Relaxed structures from a DFT study of these cases:
- an O vacancy with added H near the interface of amorphous Al2O3 on amorphous InGaZnO4
- an O vacancy near the interface of amorphous Al2O3 on amorphous InGaZnO4

They can include metastable forms and reference structures, such as a clean host or a free molecule. Learned potentials proposed many of the starting structures, and made any amorphous part.

A periodic cell (Al52Ga20HIn20O157Zn20, charge +3), relaxed in r2SCAN:
270
Lattice="11 0 0 0 11 0 0 0 25.6374" pbc="T T T"
O 7.604 9.475 0.227
Ga 8.334 3.755 0.313
O 0.314 9.915 0.251
In 2.619 3.943 0.501
O 5.719 7.171 0.65
Zn 7.013 0.255 0.715
Zn 3.597 0.523 0.684
In 9.441 9.09 1.05
Ga 5.731 5.291 1.079
O 9.002 5.337 1.084
In 3.606 7.498 1.098
O 5.906 3.231 1.183
In 10.982 6.144 1.176
O 1.426 7.716 1.164
O 3.878 5.364 1.369
O 3.145 2.192 1.648
O 9.13 2.665 1.602
Zn 0.03 2.905 1.641
O 3.365 9.814 1.624
O 0.459 0.98 1.748
Zn 1.488 9.64 1.853
O 0.967 4.483 2.196
O 5.843 0.288 2.377
O 8.785 10.635 2.427
O 9.656 7.562 2.549
Ga 5.79 2.125 2.579
O 6.418 5.569 2.876
Zn 8.464 5.844 2.921
Ga 10.362 0.327 3.047
O 4.304 7.697 3.118
Ga 2.852 2.021 3.431
Zn 8.838 2.905 3.478
O 0.393 9.754 3.495
In 4.281 9.887 3.511
O 7.155 2.114 3.841
O 1.024 6.722 3.772
O 4.593 2.707 3.903
Zn 4.963 4.72 3.923
Ga 1.357 4.88 3.981
Ga 10.727 8.019 3.992
In 7.352 10.929 4.105
O 2.95 0.39 4.224
O 9.362 4.569 4.238
Zn 2.846 7.15 4.261
In 6.032 7.331 4.309
O 1.668 3.018 4.371
O 10.113 1.494 4.452
O 6.011 9.398 4.522
O 3.214 5.224 4.615
O 7.942 6.945 4.984
Zn 1.598 10.227 5.009
O 2.941 8.851 5.147
O 8.755 10.056 5.421
Ga 5.718 2.449 5.483
O 6.142 4.264 5.528
Zn 0.126 2.955 5.605
O 10.689 8.194 5.814
O 0.854 4.875 5.92
In 8.24 5.028 5.893
O 6.566 0.917 5.951
O 5.117 6.836 6.195
In 9.755 0.553 6.388
In 2.805 4.054 6.394
In 8.653 8.269 6.577
O 4.165 2.382 6.654
Zn 0.282 6.516 6.673
O 0.797 10.769 6.709
In 3.851 8.268 6.933
O 9.743 2.622 7.002
Zn 2.757 0.894 7.069
O 1.531 2.501 7.158
Zn 5.647 5.342 7.345
O 9.4 6.313 7.302
O 4.135 10.367 7.363
O 1.734 7.623 7.584
In 6.278 10.812 7.645
Ga 0.741 9.213 7.735
O 7.408 4.477 7.764
O 7.041 8.841 7.825
O 8.376 0.453 8.037
O 3.989 4.551 8.162
In 8.04 2.571 8.382
O 10.05 9.022 8.535
Ga 4.342 2.638 8.61
O 6.048 1.876 8.69
In 0.24 3.042 8.694
Zn 8.598 5.571 8.911
O 4.186 8.239 9.039
O 3.26 1.095 9.126
O 1.856 9.711 9.255
Ga 3.808 10.13 9.284
O 9.43 3.867 9.508
O 5.934 5.991 9.516
Zn 2.141 7.634 9.565
In 6.293 8.112 9.628
O 10.844 1.236 9.685
In 9.313 10.886 9.789
O 5.646 10.343 9.907
Zn 1.544 0.474 10.001
O 1.59 3.896 10.032
Ga 4.352 5.197 10.105
Ga 9.906 7.898 10.097
O 8.261 7.035 10.182
O 0.388 6.907 10.35
O 4.349 3.337 10.424
Zn 6.142 1.309 10.562
O 8.106 1.495 10.573
O 3.032 6.395 10.764
Ga 2.703 2.941 11.241
O 9.737 9.419 11.165
In 9.211 2.993 11.425
Zn 6.995 5.735 11.352
O 3.409 9.31 11.547
In 1.117 5.342 11.572
O 2.031 1.292 11.676
Ga 4.24 7.373 11.945
O 5.976 8.256 11.94
O 5.146 5.707 12.007
Zn 5.095 10.234 12.062
O 5.268 1.169 12.216
O 10.921 3.52 12.286
O 8.026 4.448 12.293
O 2.63 4.133 12.64
Ga 2.319 9.151 13.049
Ga 9.962 9.402 12.999
Ga 1.013 1.073 13.149
O 10.282 0.244 13.312
Zn 4.308 4.591 13.406
O 0.567 8.455 13.388
O 3.336 7.647 13.518
O 0.421 5.694 13.579
Ga 6.003 1.805 13.736
Ga 6.76 8.489 13.722
O 8.556 8.544 13.723
O 5.957 10.138 13.927
O 1.944 10.708 13.949
O 7.83 2.064 14.024
O 5.902 3.656 13.956
Al 0.098 3.99 14.015
Al 7.752 4.01 13.996
O 0.853 2.373 14.38
Al 0.584 7.1 14.613
O 9.478 3.766 14.818
O 7.495 5.606 14.896
In 9.479 1.215 15.009
O 5.79 7.625 15.214
O 5.146 1.278 15.347
O 4.165 5.716 15.254
Al 3.743 7.56 15.319
O 3.541 9.451 15.322
Al 5.031 10.48 15.36
O 2.025 6.862 15.6
Al 5.872 5.683 15.741
O 10.263 7.341 15.736
Al 2.066 10.409 15.733
O 3.091 3.428 15.787
Al 8.7 6.508 15.947
O 0.736 4.321 15.953
Al 2.513 5.128 16.015
Al 1.479 2.535 16.1
O 2.313 1.012 16.345
H 7.264 2.412 16.307
O 0.501 9.721 16.335
Al 4.58 2.692 16.376
O 8.76 10.757 16.417
O 8.182 8.143 16.476
O 10.634 1.993 16.594
Al 10.078 3.764 16.62
O 5.826 4.002 16.613
Al 9.714 9.1 16.574
Al 6.508 8.178 16.948
O 5.585 9.741 16.852
O 8.881 5.055 17.043
O 7.825 2.477 17.098
O 3.985 7.646 17.302
O 6.605 6.273 17.357
Al 7.27 4.335 17.589
O 2.777 10.15 17.722
Al 8.02 0.76 17.751
O 2.553 5.252 17.795
O 4.357 1.926 17.935
Al 4.241 9.274 17.922
O 1.591 2.645 18.075
Al 1.049 9.605 18.081
Al 2.677 1.073 18.206
Al 2.775 6.884 18.372
O 10.234 3.511 18.467
O 1.375 7.943 18.53
O 10.166 9.105 18.47
O 6.558 0.377 18.628
Al 10.896 1.829 18.661
Al 1.301 4.332 18.715
O 6.733 8.415 18.729
O 0.906 0.23 18.819
O 9.356 0.841 18.875
O 0.159 5.688 18.87
Al 7.228 6.723 19.131
O 7.539 4.657 19.294
Al 9.487 4.988 19.281
O 8.983 6.776 19.27
Al 10.735 7.378 19.259
Al 5.212 1.453 19.464
O 4.584 9.298 19.677
Al 9.533 10.298 19.715
Al 6.425 9.881 19.837
O 3.402 0.864 19.896
O 3.49 6.719 19.974
O 5.99 6.316 20.339
O 0.508 1.941 20.442
O 6.05 2.755 20.45
O 1.961 4.248 20.386
O 8.051 10.077 20.527
Al 1.03 0.213 20.733
Al 6.179 4.567 20.821
Al 4.9 7.713 20.786
O 2.102 9.753 20.834
O 5.636 0.307 20.871
O 9.825 4.689 20.984
O 0.152 7.453 20.977
Al 3.804 10.44 20.979
Al 3.01 5.48 21.134
O 10.525 10.338 21.096
Al 1.354 2.994 21.517
O 6.258 8.72 21.474
O 4.431 4.542 21.657
Al 6.653 1.62 21.839
Al 1.701 8.179 21.787
Al 0.104 5.779 21.866
O 3.652 8.254 22.017
O 1.866 6.299 22.193
Al 7.634 9.572 22.177
O 8.314 2.319 22.268
O 7.229 4.835 22.308
Al 8.906 4.173 22.425
O 1.048 0.485 22.535
O 2.746 2.443 22.517
O 0.512 3.997 22.662
O 3.919 10.927 22.771
Al 4.197 3.343 22.942
Al 10.66 10.239 22.901
O 7.025 0.071 23.012
O 9.119 9.069 23.016
O 5.659 2.368 23.137
O 9.822 5.938 23.115
Al 2.52 0.844 23.325
O 0.819 8.86 23.285
O 5.059 6.436 23.557
Al 6.612 5.756 23.709
Al 4.178 7.906 23.652
Al 9.313 7.455 23.795
Al 5.395 10.824 23.773
Al 8.763 1.719 23.893
O 10.057 0.529 24.199
O 9.368 3.536 24.213
O 7.608 7.166 24.199
O 5.393 9.115 24.262
Al 0.152 3.943 24.354
O 4.115 3.471 24.703
O 2.866 8.034 24.789
O 2.193 0.518 24.979
Al 5.766 2.634 25.035
Al 1.087 8.391 25.03
O 6.732 4.604 25.095
O 7.553 1.948 25.191
O 1.045 5.159 25.234
O 10.313 7.662 25.248
Al 6.589 8.218 25.217
O 5.25 0.804 25.258
O 0.648 2.582 25.355
Al 0.494 0.748 25.517

A periodic cell (Al52Ga20HIn20O157Zn20, charge +3), relaxed in r2SCAN:
270
Lattice="11 0 0 0 11 0 0 0 25.6374" pbc="T T T"
O 7.606 9.511 0.23
O 0.319 9.944 0.226
Ga 8.319 3.783 0.319
In 2.608 3.964 0.503
O 5.701 7.192 0.607
Zn 7.021 0.291 0.716
Zn 3.616 0.549 0.692
Ga 5.721 5.317 1.081
O 8.991 5.359 1.09
In 3.601 7.527 1.081
O 1.427 7.741 1.147
In 9.444 9.116 1.053
O 5.934 3.258 1.183
In 10.979 6.165 1.189
O 3.869 5.394 1.351
O 3.153 2.219 1.646
O 9.123 2.683 1.596
Zn 0.02 2.922 1.631
O 3.372 9.831 1.609
O 0.463 1 1.735
Zn 1.492 9.67 1.839
O 0.966 4.492 2.189
O 5.847 0.315 2.364
O 8.798 10.658 2.429
O 9.657 7.581 2.547
Ga 5.807 2.15 2.581
O 6.41 5.595 2.873
Zn 8.46 5.862 2.935
Ga 10.377 0.347 3.051
O 4.313 7.714 3.103
Ga 2.861 2.04 3.432
Zn 8.853 2.918 3.483
O 0.403 9.767 3.485
In 4.289 9.899 3.501
O 1.028 6.731 3.738
O 7.17 2.126 3.84
O 4.603 2.723 3.901
Zn 4.976 4.736 3.947
Ga 1.359 4.888 3.979
Ga 10.735 8.031 3.988
In 7.365 10.945 4.11
O 2.951 0.397 4.201
O 9.358 4.587 4.241
Zn 2.849 7.159 4.236
In 6.034 7.346 4.318
O 1.67 3.027 4.373
O 10.124 1.508 4.46
O 6.022 9.412 4.503
O 3.216 5.236 4.612
O 7.942 6.95 4.996
Zn 1.609 10.233 5.006
O 2.946 8.853 5.136
O 8.764 10.07 5.432
Ga 5.712 2.457 5.493
O 6.148 4.269 5.539
Zn 0.134 2.968 5.629
O 10.691 8.193 5.807
O 6.556 0.919 5.942
O 0.855 4.894 5.905
In 8.245 5.029 5.91
O 5.121 6.836 6.197
In 9.763 0.568 6.405
In 2.804 4.073 6.402
O 4.152 2.386 6.646
In 8.661 8.278 6.59
Zn 0.278 6.523 6.683
O 0.814 10.774 6.708
In 3.844 8.263 6.928
O 9.736 2.637 7.017
Zn 2.737 0.908 7.072
O 1.52 2.534 7.178
O 9.402 6.313 7.318
O 4.142 10.366 7.345
Zn 5.656 5.356 7.375
O 1.733 7.623 7.587
In 6.28 10.821 7.642
Ga 0.75 9.221 7.746
O 7.414 4.471 7.78
O 7.041 8.852 7.835
O 8.374 0.451 8.042
O 3.991 4.549 8.164
In 8.042 2.568 8.42
O 10.055 9.012 8.527
Ga 4.338 2.637 8.605
O 6.04 1.866 8.691
In 0.227 3.043 8.736
Zn 8.605 5.555 8.933
O 4.182 8.24 9.03
O 3.255 1.093 9.103
O 1.866 9.704 9.261
Ga 3.808 10.131 9.254
O 5.927 5.997 9.515
O 10.856 1.191 9.628
O 9.42 3.853 9.569
Zn 2.146 7.619 9.576
In 6.283 8.116 9.633
In 9.304 10.88 9.8
O 5.617 10.346 9.935
Zn 1.553 0.47 10.001
O 1.584 3.887 10.069
Ga 4.362 5.188 10.125
Ga 9.912 7.885 10.092
O 8.261 7.036 10.18
O 4.353 3.327 10.421
O 0.391 6.891 10.364
Zn 6.125 1.319 10.582
O 8.093 1.499 10.559
O 3.031 6.376 10.77
O 9.747 9.403 11.158
Ga 2.721 2.941 11.264
Zn 7 5.797 11.389
In 9.142 2.984 11.517
In 1.096 5.316 11.607
O 3.393 9.258 11.576
O 2.061 1.283 11.664
O 5.979 8.209 11.928
O 5.14 5.669 12.016
Ga 4.236 7.348 11.957
Zn 5.037 10.259 12.046
O 5.234 1.203 12.234
O 10.902 3.466 12.333
O 8.015 4.51 12.34
O 2.636 4.117 12.676
Ga 9.958 9.396 12.995
Ga 1.02 1.061 13.118
Ga 2.296 9.086 13.068
O 10.298 0.24 13.247
Zn 4.322 4.576 13.444
O 0.541 8.419 13.432
O 3.319 7.578 13.529
O 0.384 5.659 13.603
Ga 6.738 8.493 13.712
O 8.532 8.581 13.722
Ga 6.016 1.796 13.761
O 7.87 2.057 13.769
O 5.902 10.138 13.887
O 1.94 10.68 13.919
Al 7.748 3.995 14.025
O 5.906 3.644 14.078
Al 0.109 3.953 14.074
O 0.857 2.312 14.4
Al 0.551 7.052 14.657
O 9.468 3.669 14.84
In 9.49 1.287 14.904
O 7.499 5.551 14.979
O 5.758 7.667 15.186
O 4.187 5.662 15.309
Al 3.745 7.498 15.322
O 3.491 9.401 15.327
Al 4.951 10.451 15.306
O 5.138 1.235 15.364
O 2.019 6.794 15.607
Al 2.027 10.38 15.692
Al 5.881 5.525 15.832
O 10.225 7.308 15.779
O 3.119 3.363 15.865
O 0.73 4.25 15.958
Al 2.503 5.061 16.045
Al 1.481 2.482 16.133
Al 8.648 6.483 16.073
O 0.526 9.66 16.338
O 8.897 10.77 16.29
O 2.333 0.949 16.358
Al 4.603 2.603 16.461
O 8.16 8.181 16.487
Al 9.724 9.087 16.525
O 10.692 1.911 16.625
Al 9.941 3.593 16.675
O 5.814 3.917 16.779
O 5.521 9.757 16.839
Al 6.468 8.147 16.897
O 8.168 2.539 17.075
O 8.895 5.022 17.137
O 6.59 6.325 17.311
O 3.963 7.611 17.308
Al 8.313 0.867 17.596
Al 7.363 4.022 17.627
H 6.345 10.728 17.613
O 2.513 5.216 17.822
O 2.779 10.115 17.793
O 4.364 1.768 18.034
Al 4.218 9.215 17.953
O 1.643 2.591 18.111
Al 1.044 9.575 18.09
Al 2.635 0.975 18.226
O 6.882 0.131 18.347
Al 2.74 6.851 18.374
O 10.363 3.521 18.51
O 1.353 7.916 18.54
O 10.166 9.115 18.465
Al 10.96 1.817 18.69
Al 1.216 4.302 18.703
O 6.62 8.393 18.703
O 0.918 0.209 18.831
O 9.43 0.853 18.918
O 0.141 5.717 18.913
Al 7.178 6.687 19.049
Al 9.464 5.011 19.234
O 8.931 6.792 19.212
Al 10.682 7.393 19.242
O 7.51 4.627 19.289
Al 4.885 1.606 19.728
O 4.573 9.338 19.699
Al 9.54 10.296 19.714
Al 6.453 9.859 19.83
O 3.489 6.745 19.98
O 3.263 0.808 20.067
O 5.989 6.338 20.325
O 1.946 4.252 20.373
O 0.517 1.942 20.474
O 5.915 2.854 20.492
O 8.073 9.993 20.508
Al 1.032 0.225 20.741
O 5.82 0.421 20.673
Al 6.157 4.627 20.829
Al 4.915 7.714 20.788
O 1.959 9.658 20.779
O 9.772 4.72 20.962
O 0.032 7.474 20.981
Al 2.974 5.498 21.114
Al 3.64 10.209 21.052
O 10.491 10.407 21.124
Al 1.351 3.021 21.521
O 6.232 8.765 21.48
O 4.393 4.603 21.685
Al 6.678 1.662 21.81
Al 0.043 5.791 21.825
Al 1.566 8.163 21.77
O 3.646 8.396 21.98
O 1.819 6.345 22.142
Al 7.64 9.584 22.171
O 8.31 2.372 22.252
O 7.198 4.872 22.316
Al 8.879 4.227 22.422
O 1.11 0.44 22.539
O 2.744 2.486 22.53
O 0.494 4.033 22.646
O 3.962 10.967 22.712
Al 10.65 10.268 22.909
O 7.02 0.105 22.956
Al 4.197 3.386 22.952
O 9.107 9.101 23.042
O 5.648 2.378 23.121
O 9.793 5.955 23.111
Al 2.56 0.878 23.316
O 0.773 8.852 23.283
O 5.055 6.535 23.453
Al 4.172 7.997 23.624
Al 6.582 5.811 23.704
Al 9.305 7.479 23.801
Al 5.416 10.882 23.754
Al 8.778 1.774 23.881
O 10.072 0.581 24.176
O 9.362 3.572 24.21
O 7.594 7.205 24.196
Al 0.146 3.983 24.345
O 5.395 9.177 24.259
O 4.125 3.511 24.708
O 2.859 8.075 24.761
O 2.223 0.556 24.97
Al 5.772 2.67 25.03
Al 1.076 8.406 25.026
O 6.707 4.644 25.079
O 5.255 0.844 25.246
O 7.556 1.979 25.171
O 1.038 5.195 25.23
Al 6.585 8.265 25.213
O 0.656 2.616 25.341
O 10.301 7.678 25.258
Al 0.515 0.778 25.503

A periodic cell (Al52Ga20In20O157Zn20, charge +2), relaxed in HSE06:
269
Lattice="11 0 0 0 11 0 0 0 25.6374" pbc="T T T"
O 7.602 9.454 0.222
O 0.295 9.899 0.229
Ga 8.342 3.749 0.293
In 2.629 3.942 0.479
O 5.723 7.18 0.647
Zn 6.962 0.224 0.67
Zn 3.581 0.536 0.666
In 9.434 9.071 1.039
Ga 5.721 5.296 1.065
O 9.018 5.326 1.064
In 10.989 6.126 1.143
In 3.609 7.503 1.071
O 1.424 7.702 1.132
O 5.879 3.22 1.174
O 3.87 5.378 1.317
O 3.099 2.201 1.637
O 9.123 2.68 1.603
Zn 0.031 2.888 1.603
O 3.364 9.812 1.603
O 0.431 0.956 1.721
Zn 1.484 9.638 1.819
O 0.953 4.475 2.19
O 5.846 0.289 2.349
O 9.666 7.541 2.523
O 8.809 10.58 2.462
Ga 5.826 2.115 2.573
O 6.401 5.57 2.867
Zn 8.459 5.816 2.894
Ga 10.375 0.305 3.053
O 4.303 7.696 3.092
Ga 2.858 2.016 3.426
Zn 8.856 2.878 3.491
O 0.414 9.734 3.48
In 4.285 9.883 3.477
O 1.052 6.711 3.746
O 7.174 2.076 3.836
O 4.608 2.679 3.888
Zn 4.984 4.691 3.945
Ga 1.377 4.869 3.968
Ga 10.746 7.994 3.952
In 7.365 10.916 4.105
O 2.944 0.366 4.175
O 9.305 4.566 4.246
Zn 2.865 7.134 4.25
In 6.014 7.334 4.303
O 1.677 3.01 4.373
O 10.137 1.471 4.464
O 6.019 9.392 4.451
O 3.226 5.202 4.614
O 7.899 6.948 5.009
Zn 1.613 10.194 5.003
O 2.965 8.833 5.142
Ga 5.684 2.425 5.499
O 6.136 4.23 5.542
O 8.731 10.085 5.478
Zn 0.143 2.962 5.639
O 10.65 8.167 5.759
O 6.522 0.888 5.934
O 0.866 4.891 5.896
In 8.213 5.042 5.898
O 5.102 6.835 6.188
In 9.768 0.556 6.42
In 2.799 4.064 6.408
In 8.652 8.265 6.567
O 4.137 2.375 6.656
Zn 0.272 6.533 6.66
O 0.818 10.755 6.705
In 3.845 8.267 6.932
O 9.744 2.61 7.025
Zn 2.732 0.913 7.1
O 1.517 2.547 7.196
O 9.391 6.316 7.3
O 4.156 10.36 7.347
Zn 5.638 5.349 7.376
O 1.717 7.649 7.589
In 6.299 10.809 7.639
O 7.416 4.477 7.764
O 7.053 8.844 7.831
Ga 0.763 9.249 7.802
O 8.37 0.464 8.06
O 3.985 4.537 8.153
In 8.044 2.578 8.411
Ga 4.339 2.643 8.621
O 10.07 9.03 8.557
O 6.049 1.887 8.693
In 0.219 3.025 8.751
Zn 8.611 5.566 8.921
O 4.192 8.246 9.021
O 3.272 1.083 9.117
Ga 3.833 10.134 9.244
O 1.896 9.708 9.288
O 10.9 1.141 9.549
O 5.919 6.003 9.521
O 9.403 3.843 9.561
Zn 2.138 7.617 9.579
In 6.28 8.111 9.618
In 9.322 10.902 9.808
O 5.645 10.331 9.905
Zn 1.585 0.465 10.056
O 1.535 3.902 10.082
Ga 9.908 7.918 10.128
Ga 4.369 5.197 10.17
O 8.266 7.05 10.176
O 4.302 3.34 10.423
O 0.378 6.91 10.387
Zn 6.17 1.274 10.559
O 8.133 1.513 10.574
O 3.035 6.4 10.769
O 9.762 9.447 11.183
Ga 2.671 2.973 11.281
Zn 6.992 5.86 11.432
In 9.104 3.039 11.535
In 1.071 5.341 11.626
O 3.405 9.275 11.618
O 1.987 1.328 11.707
O 5.985 8.2 11.936
O 5.123 5.687 12.018
Ga 4.225 7.371 11.969
Zn 5.056 10.245 12.088
O 5.281 1.177 12.206
O 10.849 3.55 12.333
O 7.982 4.537 12.364
O 2.63 4.18 12.651
Ga 9.964 9.419 13.032
Ga 2.318 9.11 13.126
Ga 0.992 1.064 13.201
O 10.271 0.249 13.375
O 0.551 8.444 13.441
Zn 4.302 4.617 13.481
O 3.329 7.593 13.548
O 0.382 5.694 13.621
Ga 6.02 1.809 13.731
Ga 6.75 8.49 13.739
O 8.536 8.551 13.678
O 7.868 2.079 13.79
O 5.935 10.135 13.915
O 5.888 3.644 14.049
O 1.933 10.695 13.962
Al 0.074 3.991 14.082
Al 7.724 4.02 14.054
O 0.889 2.401 14.378
Al 0.547 7.085 14.673
O 9.445 3.701 14.857
In 9.38 1.276 15.025
O 7.501 5.593 14.982
O 5.782 7.658 15.207
O 5.14 1.271 15.311
O 4.189 5.711 15.314
Al 3.751 7.538 15.344
O 3.527 9.438 15.302
Al 5.011 10.483 15.352
O 2.018 6.836 15.613
Al 2.066 10.41 15.749
O 3.112 3.43 15.8
Al 5.891 5.668 15.848
O 10.235 7.335 15.798
O 0.71 4.292 15.972
Al 2.494 5.107 16.042
Al 1.48 2.534 16.11
Al 8.66 6.515 16.076
O 2.337 1.012 16.332
O 0.505 9.715 16.342
Al 4.63 2.701 16.359
O 8.773 10.796 16.416
O 8.18 8.213 16.46
O 10.69 1.94 16.597
Al 9.711 9.141 16.584
Al 9.958 3.626 16.676
O 5.836 4.019 16.719
Al 6.513 8.232 16.939
O 5.553 9.766 16.858
O 8.118 2.547 17.093
O 8.902 5.048 17.136
O 6.621 6.401 17.339
O 3.953 7.646 17.304
Al 7.365 4.069 17.599
Al 8.076 0.89 17.727
O 2.774 10.148 17.701
O 2.505 5.245 17.811
O 4.386 1.91 17.906
Al 4.227 9.265 17.923
O 1.629 2.623 18.08
Al 1.049 9.608 18.077
Al 2.709 1.084 18.182
Al 2.738 6.877 18.365
O 10.359 3.529 18.504
O 10.162 9.121 18.471
O 6.616 0.44 18.615
O 1.367 7.962 18.553
Al 10.947 1.805 18.653
Al 1.215 4.317 18.69
O 6.723 8.453 18.731
O 0.929 0.212 18.834
O 9.4 0.852 18.887
O 0.144 5.735 18.887
Al 7.203 6.725 19.079
Al 9.473 5.028 19.225
O 7.515 4.654 19.269
O 8.956 6.806 19.251
Al 10.711 7.408 19.261
Al 5.239 1.461 19.43
O 4.582 9.316 19.672
Al 9.533 10.315 19.706
Al 6.442 9.915 19.807
O 3.433 0.872 19.868
O 3.489 6.725 19.951
O 5.991 6.331 20.323
O 0.532 1.918 20.446
O 6.046 2.767 20.441
O 1.93 4.255 20.364
O 8.056 10.091 20.524
Al 1.029 0.198 20.734
Al 6.191 4.581 20.785
Al 4.902 7.728 20.758
O 5.65 0.321 20.851
O 9.794 4.715 20.946
O 2.123 9.761 20.851
O 0.132 7.476 20.979
Al 3.816 10.466 20.95
Al 2.997 5.48 21.094
O 10.526 10.322 21.089
Al 1.354 3.002 21.494
O 6.245 8.741 21.471
O 4.419 4.552 21.642
Al 6.651 1.636 21.817
Al 0.084 5.783 21.814
Al 1.7 8.171 21.773
O 3.65 8.214 22.009
O 1.845 6.288 22.154
Al 7.628 9.579 22.159
O 8.309 2.327 22.252
O 7.223 4.834 22.297
Al 8.909 4.183 22.396
O 1.037 0.465 22.539
O 2.733 2.446 22.511
O 0.471 3.98 22.63
O 3.919 10.935 22.746
Al 4.194 3.344 22.917
Al 10.652 10.225 22.887
O 7.028 0.081 23
O 9.106 9.064 23.004
O 5.653 2.367 23.122
O 9.821 5.933 23.091
Al 2.511 0.839 23.307
O 0.81 8.845 23.275
O 5.071 6.438 23.598
Al 4.182 7.902 23.638
Al 6.617 5.746 23.703
Al 5.394 10.828 23.738
Al 9.316 7.449 23.771
Al 8.746 1.716 23.871
O 10.034 0.52 24.179
O 9.355 3.534 24.199
O 7.615 7.154 24.188
O 5.395 9.121 24.245
Al 0.142 3.921 24.323
O 4.112 3.464 24.681
O 2.868 8.036 24.774
O 2.181 0.511 24.961
Al 5.761 2.632 25.02
Al 1.082 8.383 25.012
O 6.732 4.603 25.1
O 5.238 0.8 25.229
O 7.544 1.948 25.178
O 1.044 5.116 25.222
O 10.31 7.649 25.23
Al 6.585 8.204 25.19
O 0.62 2.558 25.324
Al 0.474 0.732 25.487
